Simulation summary

amorphous InGaZnO4 (cooled at 3 K/ps), Zn atom (bonded to 4 O; 2.67 Å from the defect) at interstitial H (charge +1; as a hydroxyl; nearest metals Zn at 2.4 Å, Zn at 2.4 Å, In at 2.6 Å, Zn at 2.7 Å and In at 2.9 Å)
functional: r2SCAN
remark: such values missed their lab check; a learned potential made the glass
quadrupole coupling C_Q of ⁶⁷Zn: 20.1 MHz
field-gradient asymmetry η: 0.38